DFT results

zinc-blende indium(III) phosphide (space group F-43m, No. 216), Ni_{In}, charge -1, 2 unpaired electrons, no free-carrier scattering, 1e20 defects/cm³
functional: r²SCAN + T-matrix and Boltzmann transport
remark: this method missed its lab check on dopants that give free carriers; the defect's scattering is probably a little low; leaves out scattering by the defect's spin or reorientation
mean phonon-defect scattering rate (0.5 THz): 0.49 ns⁻¹
mean phonon-defect scattering rate (1 THz): 26 ns⁻¹
mean phonon-defect scattering rate (1.5 THz): 82 ns⁻¹
mean phonon-defect scattering rate (2 THz): 47 ns⁻¹
mean phonon-defect scattering rate (3 THz): 73 ns⁻¹

ZnInGaO4 (space group R3m), Ir on In's site, ordered model, neutral, 1e20 defects/cm³
functional: HSE06 (partly with r²SCAN force constants) + T-matrix and Boltzmann transport
remark: the same calculation in r2SCAN missed its lab check; the real, disordered material conducts heat much less well
mean phonon-defect scattering rate (0.5 THz): 0.010 ns⁻¹
mean phonon-defect scattering rate (1 THz): 0.14 ns⁻¹
mean phonon-defect scattering rate (1.5 THz): 0.62 ns⁻¹
mean phonon-defect scattering rate (2 THz): 1.3 ns⁻¹
mean phonon-defect scattering rate (3 THz): 32 ns⁻¹
mean phonon-defect scattering rate (4 THz): 21 ns⁻¹

zinc-blende GaSb (space group F-43m), interstitial H, charge +1, no free-carrier scattering, 1e20 defects/cm³
functional: r²SCAN + T-matrix and Boltzmann transport
remark: this method missed its lab check on dopants that give free carriers; the defect's scattering is probably a little low; rough, as an atom is too loosely held to be harmonic
mean phonon-defect scattering rate (0.5 THz): 0.031 ns⁻¹
mean phonon-defect scattering rate (1 THz): 0.87 ns⁻¹
mean phonon-defect scattering rate (1.5 THz): 38 ns⁻¹
mean phonon-defect scattering rate (2 THz): 21 ns⁻¹
mean phonon-defect scattering rate (3 THz): 2.2 ns⁻¹

baddeleyite (zirconium dioxide), Al_{Zr}, charge -1, no free-carrier scattering, 1e20 defects/cm³
functional: HSE06 (partly with r²SCAN force constants) + T-matrix and Boltzmann transport
remark: the same calculation in r2SCAN missed its lab check on dopants that give free carriers; the defect's scattering is probably a little low; the host's anharmonic force constants fit less well than usual
mean phonon-defect scattering rate (3 THz): 57 ns⁻¹

c-boron arsenide, Cl_{As}, charge +2, no free-carrier scattering, 1e20 defects/cm³
functional: r²SCAN + T-matrix and Boltzmann transport
remark: this method missed its lab check on dopants that give free carriers; rough, as an atom is too loosely held to be harmonic
mean phonon-defect scattering rate (1.5 THz): 18 ns⁻¹
mean phonon-defect scattering rate (2 THz): 92 ns⁻¹
mean phonon-defect scattering rate (3 THz): 90 ns⁻¹
mean phonon-defect scattering rate (4 THz): 31 ns⁻¹
mean phonon-defect scattering rate (6 THz): 55 ns⁻¹
mean phonon-defect scattering rate (8 THz): 69 ns⁻¹

β-gallium(III) oxide, Rh_{Ga}, octahedral Ga site, neutral, 1e20 defects/cm³
functional: r²SCAN + T-matrix and Boltzmann transport
remark: this method missed its lab check; the longest shear waves are probably too slow
mean phonon-defect scattering rate (1 THz): 0.10 ns⁻¹

wurtzite ZnO (space group P63mc), Mn on Zn's site, neutral, 5 unpaired electrons, 1e20 defects/cm³
functional: r²SCAN + T-matrix and Boltzmann transport
remark: this method missed its lab check; leaves out scattering by the defect's spin or reorientation
mean phonon-defect scattering rate (1.5 THz): 0.39 ns⁻¹
mean phonon-defect scattering rate (2 THz): 1.3 ns⁻¹
mean phonon-defect scattering rate (3 THz): 11 ns⁻¹
mean phonon-defect scattering rate (4 THz): 7.5 ns⁻¹

β-silicon nitride, C_{N}, 2c (on the threefold axis) N site, charge +1, C relaxed off the site, no free-carrier scattering, 1e20 defects/cm³
functional: PBEsol (partly with r²SCAN force constants) + T-matrix and Boltzmann transport
remark: the same calculation in r2SCAN missed its lab check on dopants that give free carriers; the defect's scattering is probably a little low; this method makes the pure crystal's conductivity far too high
mean phonon-defect scattering rate (2 THz): 0.44 ns⁻¹
mean phonon-defect scattering rate (3 THz): 3.5 ns⁻¹
mean phonon-defect scattering rate (4 THz): 5.3 ns⁻¹
mean phonon-defect scattering rate (6 THz): 45 ns⁻¹
mean phonon-defect scattering rate (8 THz): 93 ns⁻¹
mean phonon-defect scattering rate (12 THz): 100 ns⁻¹

bixbyite In2O3 (space group Ia-3), Sc on In's site, C2-symmetric In site, charge +2, no free-carrier scattering, 1e20 defects/cm³
functional: r²SCAN + T-matrix and Boltzmann transport
remark: this method missed its lab check on dopants that give free carriers; the defect's scattering is probably a little low
mean phonon-defect scattering rate (0.5 THz): 0.047 ns⁻¹
mean phonon-defect scattering rate (1 THz): 0.70 ns⁻¹
mean phonon-defect scattering rate (1.5 THz): 3.4 ns⁻¹
mean phonon-defect scattering rate (2 THz): 11 ns⁻¹
mean phonon-defect scattering rate (3 THz): 68 ns⁻¹
mean phonon-defect scattering rate (4 THz): 78 ns⁻¹

diamond (carbon), Ni_{C}, charge +2, no free-carrier scattering, 1e20 defects/cm³
functional: PBEsol (partly with r²SCAN force constants) + T-matrix and Boltzmann transport
remark: the same calculation in r2SCAN missed its lab check on dopants that give free carriers; from a small supercell, whose images affect the defect strongly
mean phonon-defect scattering rate (4 THz): 1.9 ns⁻¹
mean phonon-defect scattering rate (6 THz): 74 ns⁻¹
mean phonon-defect scattering rate (8 THz): 240 ns⁻¹
mean phonon-defect scattering rate (12 THz): 47 ns⁻¹
mean phonon-defect scattering rate (16 THz): 100 ns⁻¹
mean phonon-defect scattering rate (24 THz): 110 ns⁻¹

3C-silicon carbide (space group F-43m, No. 216), S_{C}, charge +1, 1 unpaired electron, no free-carrier scattering, 1e20 defects/cm³
functional: PBEsol (partly with r²SCAN force constants) + T-matrix and Boltzmann transport
remark: the same calculation in r2SCAN missed its lab check on dopants that give free carriers; the defect's scattering is probably a little low; leaves out scattering by the defect's spin or reorientation
mean phonon-defect scattering rate (2 THz): 0.094 ns⁻¹
mean phonon-defect scattering rate (3 THz): 0.57 ns⁻¹
mean phonon-defect scattering rate (4 THz): 2.5 ns⁻¹
mean phonon-defect scattering rate (6 THz): 70 ns⁻¹
mean phonon-defect scattering rate (8 THz): 130 ns⁻¹
mean phonon-defect scattering rate (12 THz): 69 ns⁻¹

3C-gallium(III) phosphide, B_{i}, charge +1, no free-carrier scattering, 1e20 defects/cm³
functional: HSE06 (partly with r²SCAN force constants) + T-matrix and Boltzmann transport
remark: the same calculation in r2SCAN missed its lab check on dopants that give free carriers; the defect's scattering is probably a little low; from a small supercell, whose images affect the defect strongly
mean phonon-defect scattering rate (0.5 THz): 0.099 ns⁻¹
mean phonon-defect scattering rate (1 THz): 2.8 ns⁻¹
mean phonon-defect scattering rate (1.5 THz): 110 ns⁻¹
mean phonon-defect scattering rate (2 THz): 74 ns⁻¹
mean phonon-defect scattering rate (3 THz): 68 ns⁻¹